Within r²SCAN+rVV10, SiH2(NHtBu)2 adsorbed on bare TiN(100) (molecular adsorbate, areal density 0.56 nm⁻²) is found to have a d<sub>min</sub>(N_ads-Ti_surf) of 2.39 Å, a d<sub>min</sub>(H_ads-Ti_surf) of 1.96 Å, a d<sub>min</sub>(Si_ads-N_surf) of 1.74 Å, a largest change in Si–H bond distance upon adsorption of 0.135 Å, a largest change in Si–N bond distance upon adsorption of 0.087 Å and a largest change in C–N bond distance upon adsorption of 0.031 Å.